Ta$_{3}$CN$_{2}$ (Pmm2), ε_[100] = -0.8%, uniaxial
functional: GGA-PBEsol
longest distance from N to its first shell of neighbours: 2.173 Å
mean transverse strain: 0.165 %